amorphous Si3N4 with 4.3 NH2 and 4.3 NH per nm², MoCl5 adsorbed on a full inhibitor layer of butyltrihydroxysilane (bound by Si(nBu)(OH)3 + NH2* → SiC4H11O3* + NH3; 3.4 per nm²), 1.16 nm² cell
functional: transition-state theory on rev-vdW-DF2//r2SCAN+rVV10
remark: not checked against measurements; its electronic state is in doubt; one patch of a glass that a learned potential made; the slab has a lower form; with estimated vibrations
log10(k$_{des}$/s⁻¹) for molecular desorption at 250 °C: 12.5

bare ruthenium(0001), tetrakis(dimethylamido)hafnium adsorbed on a full inhibitor layer of butyltrihydroxysilane (bound by Si(nBu)(OH)3 → SiC4H11O3* + ½ H2; 5.1 per nm²), less one molecule per cell,, surface cell area 1.57 nm²
functional: transition-state theory on r2SCAN+rVV10
remark: not checked against measurements; the reference layer relaxed to a lower form; with estimated vibrations
log10(k$_{des}$/s⁻¹) for molecular desorption at 150 °C: 12.9